bare Ir(111) slab, surface Ir atom (bonded to 9 Ir, and to O of the adsorbate; 0.1 Å above the adsorbate-free surface's top heavy atom; one of 3 alike) beside intact adsorbed RuO4, surface coverage 0.98 nm⁻² by r2SCAN ΔSCF on r2SCAN+rVV10 geometries (remark: its lab check passed, but had no case like this; at best metastable, as a reacted form is lower) => Ir 4f7/2 binding energy (referenced to the Fermi level, calibrated to one measured line) 60.99 eV, binding energy offset of the iridium 4f7/2 photoemission peak from the substrate's own peak 0.18 eV, initial-state contribution to the Ir 4f7/2 core-level shift relative to the substrate peak 0.18 eV, final-state contribution to the Ir 4f7/2 core-level shift relative to the substrate peak 0.00 eV